First-principles data

- Ca4BiTe2Br (space group Cccm): WC formation enthalpy -1.5 eV per atom
- SnSi5C6 (space group C222, no. 21), B_C (next to 4 Si), site fraction 1/12: DFT-HSE06 computed largest spacing between adjacent energy levels near the Fermi level 1.580 eV, computed energy of the lowest unoccupied state relative to the highest occupied state 0.000 eV
- Ca2BiAs (space group P4/mmm, no. 123): DFT-r2SCAN lattice parameter a 3.586 angstrom, c lattice constant 8.415 angstrom, calculated density 5.588 g/cm^3, mean nearest-neighbor separation 3.196 angstrom, closest atom–atom distance 3.086 angstrom
- WVO4 (space group Pmn21, no. 31), (100)-oriented surface, slab thickness = 5.6 Å: r2SCAN+rVV10 maximum local spin moment 1.509 μB
- SnGe5 (space group P63mc, no. 186), P_Ge (site 4 of 5), site fraction 1/40: r2SCAN+rVV10 (remark: doubtful: the moment doesn't fit the electron count, so bands are partly filled on this k-mesh) total magnetization of the cell 0.513 μB, maximum local spin moment 0.045 μB
- barium silicide (space group Pnma, no. 62), Rh_Si (site 2 of 3), site fraction 1/16: DFT-HSE06 computed largest spacing between adjacent energy levels near the Fermi level 0.434 eV, computed energy of the lowest unoccupied state relative to the highest occupied state 0.000 eV; vs experiment: undoped BaSi2 (Pnma): band gap 1.3 eV
- ScTiGe (space group P4/nmm): DFT-r2SCAN lattice parameter a 3.905 angstrom, c lattice constant 7.301 angstrom, calculated density 4.937 g/cm^3, mean nearest-neighbor separation 2.767 angstrom, mean nearest-neighbour (NN) distance of germanium for a coordination number of 9 2.791 angstrom
- Ti2TaWAl8 (space group Pm): PET-OMAD-S (machine-learned potential) volume per atom 15 Å3/atom
- Nb4W3Mo2 (space group P-3m1), (10-10) surface, 15.6 Å film: r2SCAN+SOC (remark: doubtful: it includes the strain energy of another functional's geometry) γ_surf 3.2 J/m^2
- TiNb2Ga4 (space group I4/mmm, no. 139), neutral V_Ga, 28-atom supercell, elemental reference states: DFT-r2SCAN E_form 2.6 eV
- MgCu2SiSe3Te (space group Cm), (010) surface, 4.1 Å film: DFT-r2SCAN γ_surf 0.4 J/m^2
- LuCuO2 (space group P63/mmc), Hf substituting for Lu, 1 in 8: DFT-r2SCAN lattice parameter a 3.407 angstrom, c lattice constant 11.37 angstrom, average of the 6 shortest interatomic distances from the doping site 2.107 angstrom, atomic volume change ΔΩ/Ω0 -1.288 %